Computed values

Interstitial Co in zinc-blende InSb (space group F-43m) was studied in DD-RSH-CAM (remark: an unsure finite-size correction; a lower state may be missing; not converged with the cell's size; a charge may not be stable; this method missed its lab check on levels), where its zero phonon line (hole capture at charge +1) equals 0.27 eV, its relaxation energy (hole capture at charge +1) equals 0.24 eV, its mean phonon energy (hole capture at charge +1) equals 14 meV, its lower bound on the Huang Rhys factor (hole capture at charge +1) equals 17.5 and its classical barrier to nonradiative capture (hole capture at charge +1) equals 0.00 eV.
Within PBE0-D3(BJ)//ωB97X-D3(BJ), the protolytic cleavage of a ligand from PtCl2(CO)2 by (CH3)2NNH2 yielding Pt(CH3N(CH3)NH)Cl(CO)2 and HCl in the gas phase (remark: the same calculation in ωB97M-V missed its lab check on activation energies) is found to have an activation enthalpy at 298 K (from separated reactants, singlet path) of 128.0 kJ/mol.
Within HSE06 ΔSCF on r2SCAN+rVV10 geometries, a surface Zn atom (bonded to 3 O, and to Cl of the adsorbate; 1.3 Å below the adsorbate-free surface's top heavy atom) beside the adsorbed product of the step O-H* + GaCl3 → O-GaCl2* + HCl on (0001) face of wurtzite-structure ZnO after hydroxylation, carrying 5.6 OH bridges per nm² (θ = 0.92 nm⁻²) (remark: its lab check passed, but had no case like this; the slab has an unscreened polarization field; the slab's own field lowers the top's lines by roughly 0.2 eV against the substrate's; the product may have lower forms) is found to have a core-level Zn 2p3/2 binding-energy shift (relative to the substrate's own line) of 0.72 eV.
Within harmonic transition-state theory on rev-vdW-DF2, the dissociation of adsorbed SiH3CH3 into adsorbed CH3 and SiH3 on the Si-terminated Mo3Si(110) surface precovered with 8.9 silicon atoms per nm² (A = 1.35 nm²) (remark: this method missed its lab check on clean surfaces' barriers; the surface itself rearranges) is found to have a log10 of the forward rate constant in s⁻¹ (200 °C) of -4.1, a log10 of the forward rate constant in s⁻¹ (300 °C) of -1.7, a log10 of the forward rate constant in s⁻¹ (400 °C) of 0.1, a log10 of the backward rate constant in s⁻¹ (300 °C, per site at unit coverages) of -8.8 and a log10 of the reaction probability per collision from the gas (300 °C) of -13.2.
Within LAK on r2SCAN geometries, a Ga atom (bonded to 4 O; 3.31 Å from the defect) at an O vacancy with one H 2.2 Å away (charge -1; as H on metal; the missing O was bonded to 2 Ga and 1 Zn; the metals nearest to the vacant site are Ga at 1.6 Å, Ga at 1.7 Å, Zn at 2.4 Å, Ga at 3.0 Å and Ga at 3.1 Å) in a-GaZnO (Ga:Zn = 5:1) (remark: such values missed their lab check; a learned potential made the glass; metals trap two of the electrons) is found to have a quadrupole coupling C_Q of ⁷¹Ga of 18.3 MHz.
AlH2Cl adsorbed on Al/Ru-terminated RuAl(110) was studied in detailed balance with unit sticking on r2SCAN+rVV10//rev-vdW-DF2 (remark: the same calculation in rev-vdW-DF2 missed its lab check on binding energies; the slab's lower magnetic state isn't used), where its log10 of the desorption rate constant in s⁻¹ (200 °C) equals -29.3, its log10 of the desorption rate constant in s⁻¹ (300 °C) equals -21.4 and its log10 of the desorption rate constant in s⁻¹ (400 °C) equals -15.9.
an O vacancy with added 2 H near the interface of amorphous Al2O3 on amorphous SiO2 (5.2 Å into the amorphous Al2O3 from interface 1) was studied in TASK (remark: one site in one model; includes a wider rearrangement of the stack; the same calculation in HSE06 missed its lab check), where its transition level above valence band of amorphous Al2O3 (+2/0) equals 3.59 eV.
the bimolecular gas-phase addition step HBr + MoO2Br2 → MoO(OH)Br3 was studied in transition-state theory with Eckart tunneling on r2SCAN-D4//ωB97X-D3(BJ) (remark: not checked against measurements; part of the path wasn't followed, so the barrier may be higher; may be far slower at low pressure), where its log10 of the rate constant in cm³ molecule⁻¹ s⁻¹ (100 °C, high-pressure limit) equals -19.4, its log10 of the rate constant in cm³ molecule⁻¹ s⁻¹ (200 °C, high-pressure limit) equals -18.2, its log10 of the rate constant in cm³ molecule⁻¹ s⁻¹ (300 °C, high-pressure limit) equals -17.4 and its log10 of the rate constant in cm³ molecule⁻¹ s⁻¹ (400 °C, high-pressure limit) equals -16.8.
an extra strontium atom in porous organosilicate glass (SiCOH) with a 2:3 methyl-to-Si ratio (averaged over the lowest-energy site in each cell) was studied in DD-PBE0 on r2SCAN geometries (remark: not checked against measurements; the glass is a bond-switching model), where its transition level above valence band (+2/0) equals 6.70 eV.
The reaction N-H* + B(OMe)3 → N-B(OMe)2* + MeOH (first ligand exchange) on NH2/NH-terminated β-Si3N4(0001) (6.0 and 6.0 nm⁻², respectively) (simulation cell of area 1.50 nm²) was studied in r2SCAN+rVV10, where its zero-point correction to the activation barrier (from the adsorbed state) equals -0.10 eV, its zero-point correction to the transition-state energy (relative to the separated reactants) equals -0.09 eV, its zero-point correction to the adsorption energy before reaction equals 0.01 eV and its zero-point correction to the reaction energy (from the separated reactants to the separated products) equals -0.04 eV.
Within rev-vdW-DF2, the reaction Si3H8* → SiH3SiH2SiH2* + H* on Ru/Si-terminated CsCl-type RuSi(110) precovered with 12.3 O per nm² (A = 0.97 nm²) (remark: this method missed its lab check on clean surfaces' barriers; the layer has a lower arrangement that the search missed; the surface itself rearranges; counts from the reactant's rearranged layer; the search may have missed a lower arrangement of the layer; may include a further rebuilding of the surface; the clean surface was searched harder than the layer; it binds differently on the clean surface) is found to have an energy of the transition state less that on the clean surface, both relative to the gas of 3.22 eV.
Within ωB97M-V/SMD//B3LYP-D4, the TS3 structure on the aqueous-phase pathway for Si–O scission of Si(OH)F2-OSi(OH)3 (a molecular model of SiO2) by the H2F3⁻ anion (3 further explicit waters, etchant at 1 mol/L, associative path; at this point: Si-F forms and H transfer) is found to have a Si-O Wiberg bond order (bond to the leaving group) of 0.67, an intrinsic atomic orbital charge on the central Si of 2.02 e, an intrinsic atomic orbital charge on the leaving O of -1.03 e and a Si-F Wiberg bond order (forming bond) of 0.08.
Within LC-ωPBE-D3(BJ)/SMD//B3LYP-D4, the aqueous cleavage of the Ge-Ge bond of Ge(OH)2F-GeH3 (a cluster model of germanium) by F⁻ (3 further explicit waters, etchant at 1 mol/L, associative path) (remark: this method missed its lab check; B3LYP-D4 and ωB97M-V disagree, so the saddle may be misplaced; a lower path may exist; ωB97M-V's barriers for Ge and SiGe are far above those from measured etch rates) is found to have a Gibbs energy barrier at 25 °C (largest rise from the reactants or any minimum reached first) of 164.6 kJ/mol and a log10 of the Eyring rate per bond in s⁻¹ (25 °C, 1 mol/L of etchant) of -16.0.
Within r2SCAN+rVV10, a free-standing (101) slab of tetragonal (P42/nmc) Hf0.5Zr0.5O2 with 6 cation layers (indexed on a 3.6 × 3.6 × 5.2 Å cell, Hf and Zr in alternate planes, with 2 H2O taken up on each face, doped with 2 Y for Hf and 1 O vacancy per 45 Å² cell, dopants in the middle layers) (remark: not checked against measurements) is found to have a solution energy (taking up bixbyite Y2O3 and giving off monoclinic HfO2) of -0.262 eV per Y.
Silver as a solute on the (111) face of Co (space group No. 225) (surface: vicinal (332) (unreconstructed), step: B (close-packed, triangular microfacet), terrace width: 11.3 Å, line density: 1 Ag/7.3 Å of step, site: substitutional Ag_Co in the step edge) was studied in DFT-PBEsol, where its magnetic moment of Ag equals 0.0 μB.
Within LAK on r2SCAN geometries, a Ga atom (neighbours O at 1.81, 1.84, 1.85 and 1.87 Å; nearest metal Ga at 3.02 Å; 3.94 Å from the defect) at an O vacancy (charge +2; the missing O was bonded to 3 Ga; nearest metals Ga at 2.4 Å, Ga at 2.5 Å, Ga at 2.7 Å, Ga at 3.1 Å and Ga at 3.7 Å) in a-Ga2O3 (remark: such values missed their lab check; a learned potential made the glass; includes a lasting rearrangement of the glass) is found to have a quadrupole coupling C_Q of ⁷¹Ga of 9.9 MHz and a field-gradient asymmetry η of 0.85.